According to HSE06 ΔSCF on r2SCAN+rVV10 geometries, an Al atom (bonded to 2 C and Cl, and to O of the surface) of intact adsorbed AlMe2Cl on α-Al2O3 (0001) (hydroxylated, bridging OH: 15.3 nm⁻²) (coverage 0.73 per nm²) (remark: its lab check passed, but had no case like this; its calibration, in a metal, may not carry over) has an Al 2p3/2 BE (vs. E_vac of the adsorbate-free surface, one-point calibration to experiment) of 77.47 eV.